Simulation summary

Ir_W substitutional defect in amorphous W₆₄B₂₀N₁₆, site-averaged by RPBE on r²SCAN geometries (remark: not checked against measurements; a learned potential made the glass; sites were chosen for an easy hop of the host's atom) -> Eb(solute–V_W), neighbouring pair, positive for attraction 0.14 eV, vacancy-mediated migration barrier into an adjacent W vacancy 0.72 eV, excess activation energy of vacancy-mediated hopping over W's own (hop barrier difference less vacancy binding) -0.17 eV
Re_W substitutional defect in amorphous W₂N, site-averaged by PBEsol on r²SCAN geometries (remark: not checked against measurements; a learned potential made the glass; sites were chosen for an easy hop of the host's atom) -> Eb(solute–V_W), neighbouring pair, positive for attraction 0.06 eV, vacancy-mediated migration barrier into an adjacent W vacancy 1.86 eV, excess activation energy of vacancy-mediated hopping over W's own (hop barrier difference less vacancy binding) 0.22 eV
Bi on W's site in amorphous W2N, mean over sites by RPBE on r²SCAN geometries (remark: not checked against measurements; a learned potential made the glass; sites were chosen for an easy hop of the host's atom) -> Eb(solute–V_W), neighbouring pair, positive for attraction 1.11 eV